Computed values

clean Si(100) surface with the p(2×2) buckled-dimer reconstruction, one impact of a neutral 75 eV Ar atom, normal incidence, aimed at a point 0.1 Å from the middle of the widest gap between the top atoms, trajectory passing 2.00 Å from a Si atom 1.4 Å below the top and 0.10 Å from a Si atom 2.7 Å below the top, slab at 0 K, depth measured down from the host's highest atom, negative above it by r²SCAN molecular dynamics (remark: one trajectory, not a mean) → Ek(projectile) at t = 22.2 fs 19.15 eV, Ek(projectile) at t = 23.1 fs 11.55 eV, Ek(projectile) at t = 141.1 fs 0.37 eV, Ek(projectile) at t = 290.4 fs 0.53 eV, Ek(projectile) at t = 494.4 fs 0.59 eV, Ek(projectile) at t = 623.4 fs 0.92 eV